Simulation summary

compound & case & method & shortest bond from adsorbate B to surface Ru [Å] & shortest bond from adsorbate H to surface Ru [Å] & longest B-H bond length within the adsorbate [Å] \\
\hline
BH2 coadsorbed with acac on Ru(0001) (acac preadsorbed at 2.5 nm⁻²) & 1.59 nm² cell, acac: acetylacetonate & rev-vdW-DF2 & 2.12 & 1.71 & 1.39 \\